Computed values

Crystal  Symmetry  Case  Functional  Remark  Result
hexafluoroacetylacetone (enol) adsorbed on Si(111), with one Cl on each top Si atom  -  coverage 0.87 per nm², intact  RPBE-D3//r²SCAN+rVV10  not checked against measurements  adsorption energy (negative if bound) -0.29 eV
wurtzite aluminum nitride  P6₃mc, #186  Si(Al)-Ca(Al) associate, charge +1, spin 1/2, about C1 symmetry, nucleus: Al with 4 N at 1.86 to 1.90 Å, 1.9 Å from the atom with the most spin, the lower in isotropic coupling's size of 2 such  r²SCAN on HSE06 geometries  -  quadrupole coupling constant CQ(²⁷Al) 5.78 MHz; Voronoi atomic spin population ρ -0.006 electrons
amorphous indium-gallium oxide (1:5 In:Ga)  -  Ga atom (bonded to 4 O; 3.59 Å from the defect) (the higher in coupling of 2 such) at an O vacancy holding one H (charge +1; as H on metal; the missing O was bonded to 3 Ga; nearest metals Ga at 1.9 Å, Ga at 2.1 Å, Ga at 2.4 Å, Ga at 3.4 Å and Ga at 3.6 Å)  r2SCAN meta-GGA  such values missed their lab check; a learned potential made the glass; includes a lasting rearrangement of the glass  ⁷¹Ga quadrupolar coupling constant C_Q 24.1 MHz; quadrupolar asymmetry parameter ηQ 0.34
HfZrO4  Pc  Ta on Hf's site next to interstitial O, polar orthorhombic phase, Hf and Zr in alternate (001) planes, charge -2, spin 1/2, about C1 symmetry, nucleus: O with 1 Ta at 2.12 Å, 2 Zr at 2.17 to 2.21 Å and 1 Hf at 2.27 Å, 2.12 Å from the atom with the most spin  DD-PBE0 on HSE06 geometries  -  ¹⁷O isotropic hyperfine coupling constant 0.43 MHz; A_dip(¹⁷O) (A∥ = A_iso + 2A_dip) -3.38 MHz; ¹⁷O NQCC 1.44 MHz; Voronoi atomic spin population ρ 0.034 electrons
the reaction Ti(CH3)2Cp2(g) + 2/3 Si3H8(g) → TiSi2(s) + 4 CH3CCH(g) + 8/3 H2(g)  -  -  optB88-vdW//rev-vdW-DF2  this method missed its lab check, putting depositions too far uphill  E_elec(products) − E_elec(reactants) 5.98 eV; reaction free energy ΔG(T = 200 °C, pi = 1 bar for each gas) 2.06 eV; reaction free energy ΔG(T = 300 °C, pi = 1 bar for each gas) 1.32 eV; reaction free energy ΔG(T = 400 °C, pi = 1 bar for each gas) 0.58 eV
amorphous Si2N2O with 1.7 NH2, 3.4 OH and 3.4 NH per nm²  -  etch step (*NH)2(*O)Si(OH) + H2O(g) + H2O(g) → (*NH)2Si(OH)2 + *OH + H2O(g) (H2O breaking the Si-O back bond, with a second H2O as the proton's relay), at the Si that starts bonded to O at 1.62, O at 1.66, N at 1.70 and N at 1.73 Å, whose 1.66 Å bond breaks, 1.18 nm² cell  r²SCAN+rVV10  this method missed its lab check on barriers; its edge-sharing tetrahedra may be unusually reactive; one patch of a glass that a learned potential made; one site of one small amorphous model; the surface is metastable, as it has a lower form  barrier height ΔE‡ above the adsorbed pre-reaction complex 2.27 eV; saddle-point energy relative to the separated-reactant asymptote 0.79 eV; E(TS) − E(adsorbed products) 1.90 eV
monoclinic HfO2  P21/c  Nb on Hf's site next to Sn on Hf's site, charge 0, spin 1/2, about C1 symmetry, nucleus: O with 1 Nb at 1.98 Å, 1 Hf at 2.09 Å and 1 Sn at 2.12 Å, 1.98 Å from the atom with the most spin  HSE06 hybrid DFT  the sign means little, as η is near 1  ¹⁷O NQCC -1.44 MHz; electric field gradient asymmetry parameter 0.91
α-cristobalite SiO2(101) with 4.9 single silanols per nm²  -  O atom (in C4H11HfO3; bonded to C and Hf; one of 2 alike) of the adsorbed product of the step O-Hf(OEt)3* + H2O → O-Hf(OH)(OEt)2* + EtOH (earlier: Hf(OEt)4 monomer binds at O-H and loses OEt as EtOH), coverage 0.61 per nm²  PBEsol ΔSCF on r²SCAN+rVV10 geometries  not checked against measurements; the product may have lower forms  core-level O 1s binding-energy shift (relative to O bonded to C and Hf in gaseous Hf(OEt)4, a mean over 4 such atoms) 0.39 eV